[DFT (r2SCAN)] MnFeS2 [Pmn21]: maximum on-site magnetic moment = 4.05 μ_B, saturation magnetization = 0.00 T, energy by which FM order is favored over the best competing order = -210 meV per magnetic atom